Calculated properties

- CaFe2O4-type magnesium aluminate, Al-site vacancy (V_{Al}), 4c position, (x, y, z) = (0.06, 0.25, 0.38): r²SCAN with HSE06 band edges (remark: further charges may be stable) emission linewidth at room temperature for electron capture by the -2 charge state 0.84 eV
- ZnGe0.25Sn0.75P2 (space group I-42d), configurationally random alloy: DFT (r2SCAN) E_form -0.27 eV atom⁻¹
- Ag0.254Rh0.746 (space group Fm-3m), random alloy: DFT (r2SCAN) mixing energy 191.9 meV/atom, interaction parameter Ω 1.013 eV per shared site, D_calc 11.89 g/cc, deviation from Vegard's law, (V − V_Vegard)/V_Vegard -0.2 %
- (1110)-oriented ordered Mg0.4Cd0.6Se surface (space group I-4m2), Mg2Cd3Se5 termination above Mg2Cd3Se5: r²SCAN+rVV10 surface energy γ 0.54 J/m^2